At the r²SCAN level, Ba<sub>4</sub>PdAu<sub>3</sub> [Pmm2] shows a shortest Pd–Au bond length of 3.00 Å, a minimum Au–Au interatomic distance of 3.09 Å, a shortest Ba–Pd bond length of 3.33 Å and a shortest Ba–Au bond length of 3.38 Å.
At the r²SCAN level, Sc<sub>4</sub>Ni<sub>2</sub>Cu [R-3m] shows a shortest Sc–Ni bond length of 2.68 Å and a shortest Sc–Cu bond length of 2.76 Å.
At the r²SCAN level, Sc<sub>3</sub>Cu<sub>4</sub>Zn<sub>2</sub> [C2/m] shows a minimum Cu–Cu interatomic distance of 2.43 Å, a shortest Cu–Zn bond length of 2.48 Å and a shortest Sc–Cu bond length of 2.66 Å.
At the r²SCAN+U level, Ca<sub>2</sub>MnIrO<sub>6</sub> [C2/m] shows a shortest Mn–O bond length of 1.93 Å, a shortest Ir–O bond length of 1.96 Å and a shortest Ca–O bond length of 2.26 Å.
According to r²SCAN+U+rVV10, NiTa2F12 [P-1] has a shortest Ta–F bond length of 1.84 Å and a shortest Ni–F bond length of 1.99 Å.
According to r²SCAN+rVV10, Sr<sub>2</sub>EuAsCl<sub>3</sub> [P4/mmm] has a shortest Eu–As bond length of 3.00 Å and a shortest Sr–Cl bond length of 3.00 Å.
At the r²SCAN+rVV10 level, CaAgSn<sub>2</sub>Se<sub>4</sub> [P2/m] shows a shortest Ca–Se bond length of 2.89 Å, a shortest Ag–Se bond length of 2.90 Å and a shortest Sn–Se bond length of 2.92 Å.
At the r²SCAN level, calcium zirconate [Pbam] shows a shortest Zr–O bond length of 2.07 Å and a shortest Ca–O bond length of 2.32 Å.
At the r²SCAN level, Zr<sub>2</sub>FeCo<sub>6</sub> [C2/m] shows a shortest Fe–Co bond length of 2.36 Å, a minimum Co–Co interatomic distance of 2.39 Å and a shortest Zr–Co bond length of 2.77 Å.
According to r²SCAN+U, Na<sub>5</sub>U<sub>2</sub>Cl<sub>12</sub> [P-1] has a shortest U–Cl bond length of 2.68 Å and a shortest Na–Cl bond length of 2.70 Å.
According to r²SCAN+U, MgCrP<sub>2</sub>O<sub>7</sub> [P2<sub>1</sub>/c] has a shortest P–O bond length of 1.49 Å, a shortest Mg–O bond length of 1.94 Å and a shortest Cr–O bond length of 2.00 Å.
At the r²SCAN level, PbCuPuS3 [P21/m] shows a shortest Cu–S bond length of 2.32 Å, a shortest Pu–S bond length of 2.79 Å and a shortest Pb–S bond length of 2.87 Å.
At the r²SCAN+rVV10 level, Mo<sub>3</sub>Te<sub>2</sub>Se<sub>7</sub>Br<sub>10</sub> [P-1] shows a minimum Se–Se interatomic distance of 2.31 Å, a shortest Mo–Se bond length of 2.46 Å, a shortest Te–Br bond length of 2.50 Å and a shortest Mo–Br bond length of 2.63 Å.
At the r²SCAN level, La2Pd3CuSi4 [P-4m2] shows a shortest Pd–Si bond length of 2.45 Å, a shortest Cu–Si bond length of 2.48 Å and a shortest La–Si bond length of 3.25 Å.
At the r²SCAN+rVV10 level, K<sub>4</sub>AgPu<sub>3</sub>Se<sub>8</sub> [R-3m] shows a shortest Pu–Se bond length of 2.86 Å, a shortest Ag–Se bond length of 2.91 Å and a shortest K–Se bond length of 3.25 Å.
At the r²SCAN level, IrIn<sub>3</sub> [P4<sub>2</sub>/mnm] shows a shortest Ir–In bond length of 2.65 Å.
At the r²SCAN level, La2Ni3 [Immm] shows a minimum Ni–Ni interatomic distance of 2.36 Å and a shortest La–Ni bond length of 2.89 Å.
At the r²SCAN level, BaPd4Ag2 [I4/mmm] shows a minimum Ag–Ag interatomic distance of 2.72 Å, a minimum Pd–Pd interatomic distance of 2.75 Å and a shortest Ba–Pd bond length of 2.99 Å.
At the r²SCAN level, TiRuAs [Ima2] shows a shortest Ru–As bond length of 2.48 Å and a shortest Ti–As bond length of 2.52 Å.
At the r²SCAN+rVV10 level, Li2NbI6 [R-3] shows a shortest Nb–I bond length of 2.81 Å and a shortest Li–I bond length of 2.94 Å.
At the r²SCAN level, PdCuAuIn [F-43m] shows a shortest Cu–Au bond length of 2.75 Å, a shortest Pd–Cu bond length of 2.75 Å and a shortest Pd–In bond length of 2.75 Å.
According to r²SCAN+rVV10, BiScSe [P4/nmm] has a shortest Sc–Se bond length of 2.70 Å and a minimum Bi–Bi interatomic distance of 3.08 Å.
At the r²SCAN level, SrCaCd<sub>2</sub>Pb<sub>2</sub> [P3m1] shows a shortest Cd–Pb bond length of 2.98 Å, a shortest Ca–Cd bond length of 3.26 Å and a shortest Sr–Cd bond length of 3.35 Å.
According to r²SCAN+U, Tl<sub>4</sub>SrMn<sub>3</sub>F<sub>12</sub> [Im-3m] has a shortest Mn–F bond length of 2.04 Å, a shortest Sr–F bond length of 2.32 Å and a shortest Tl–F bond length of 3.08 Å.
According to r²SCAN, Hg<sub>2</sub>PuF<sub>8</sub> [C2] has a shortest Pu–F bond length of 2.18 Å and a shortest Hg–F bond length of 2.21 Å.
At the r²SCAN level, V<sub>2</sub>MoSn [P4/mmm] shows a minimum V–V interatomic distance of 2.59 Å, a shortest V–Mo bond length of 2.66 Å and a shortest V–Sn bond length of 2.83 Å.
According to r²SCAN, La<sub>5</sub>Ge<sub>2</sub>Si [I4/mcm] has a minimum Ge–Ge interatomic distance of 2.77 Å, a shortest La–Ge bond length of 3.13 Å and a shortest La–Si bond length of 3.31 Å.
At the r²SCAN+U level, barium cerium niobate [C2/m] shows a shortest Nb–O bond length of 2.00 Å, a shortest Ce–O bond length of 2.36 Å and a shortest Ba–O bond length of 2.70 Å.
According to r²SCAN+rVV10, Na3Cd2USe6 [C2/m] has a shortest U–Se bond length of 2.77 Å, a shortest Cd–Se bond length of 2.83 Å and a shortest Na–Se bond length of 2.95 Å.
At the r²SCAN level, NaBaIr [R-3m] shows a minimum Ir–Ir interatomic distance of 2.52 Å, a shortest Ba–Ir bond length of 3.30 Å and a minimum Na–Na interatomic distance of 3.77 Å.
According to r²SCAN, ScFe<sub>2</sub>CP [Cmcm] has a shortest Fe–C bond length of 1.79 Å, a shortest Fe–P bond length of 2.27 Å and a shortest Sc–C bond length of 2.41 Å.
According to r²SCAN, SrPH [P21/m] has a shortest P–H bond length of 1.44 Å and a shortest Sr–H bond length of 2.70 Å.